bare W(110), reaction HfCl4 → HfCl3* + Cl* at a full inhibitor layer of dichlorodimethylsilane (bound by SiMe2Cl2 → SiC2H6* + 2 Cl*; 2.0 per nm²), 1.48 nm² cell, gas at 10 Pa; transition-state theory on rev-vdW-DF2//r2SCAN+rVV10 (remark: not checked against measurements; from a constrained structure, not a true saddle; the inhibitors move aside, over an unknown barrier; the product can fall back, so it assumes a further step that takes 1 s; with estimated vibrations); log10 of the net rate per site in s⁻¹ at 150 °C, for this reaction in the absence of competing ones: -6.6; log10 of the net rate per site in s⁻¹ at 250 °C, for this reaction in the absence of competing ones: -8.1; log10 of the net rate per site in s⁻¹ at 350 °C, for this reaction in the absence of competing ones: -9.0
a-SiO2 with an OH site density of 4.1 sites/nm², reaction O-H* + MoO2Cl2 → O-MoO2Cl* + HCl at a full inhibitor layer of 1,2,4-triazole (bound by triazole + OH* → C2H2N3* + H2O; 3.4 per nm²), less one molecule per cell,, 1.45 nm² surface unit cell, gas-phase pressure of 10 Pa; transition-state theory on rev-vdW-DF2//r2SCAN+rVV10 (remark: not checked against measurements; one patch of a glass that a learned potential made; the slab has a lower form; with estimated vibrations); log10 of the net rate per site in s⁻¹ at 250 °C, for this reaction in the absence of competing ones: 0.0; log10 of the net rate per site in s⁻¹ at 400 °C, for this reaction in the absence of competing ones: -0.1; log10 of the net rate per site in s⁻¹ at 550 °C, for this reaction in the absence of competing ones: -0.1
bare ruthenium(0001), reaction MoO2Cl2 → MoOCl2* + O* at a full inhibitor layer of bis(dimethylamino)dimethylsilane (bound by SiMe2(NMe2)2 → SiC6H17N2* + ½ H2; 1.9 per nm²), 1.57 nm² surface unit cell, gas-phase pressure of 10 Pa; transition-state theory on r2SCAN+rVV10 (remark: not checked against measurements; from a constrained structure, not a true saddle; the adsorbed precursor is ionized, so this holds only at about one per cell; the inhibitors move aside, over an unknown barrier; the product can fall back, so it assumes a further step that takes 1 s; the rate leaves out the wait in a deeper state, so may be far too fast; the top may be a constrained point on the way into the layer; with estimated vibrations); log10 of the net rate per site in s⁻¹ at 250 °C, for this reaction in the absence of competing ones: 4.2; log10 of the net rate per site in s⁻¹ at 400 °C, for this reaction in the absence of competing ones: 3.2; log10 of the net rate per site in s⁻¹ at 550 °C, for this reaction in the absence of competing ones: 0.3
TiN(100) (clean surface), reaction [C5H4N]* + MoO2Cl2 → Cl* + [C5H4N]MoO2Cl* at a full inhibitor layer of pyridine (bound by pyridine → C5H4N* + ½ H2; 4.5 per nm²), less one molecule per cell,, 1.78 nm² surface unit cell, gas-phase pressure of 10 Pa; transition-state theory on r2SCAN+rVV10 (remark: not checked against measurements; from a constrained structure, not a true saddle; in the adsorbed product the ligand only bridges to the surface; the adsorbed precursor is ionized, so this holds only at about one per cell; the product can fall back, so it assumes a further step that takes 1 s; the top may be a constrained point on the way into the layer; with estimated vibrations); log10 of the net rate per site in s⁻¹ at 250 °C, for this reaction in the absence of competing ones: -4.3; log10 of the net rate per site in s⁻¹ at 400 °C, for this reaction in the absence of competing ones: -6.5; log10 of the net rate per site in s⁻¹ at 550 °C, for this reaction in the absence of competing ones: -7.8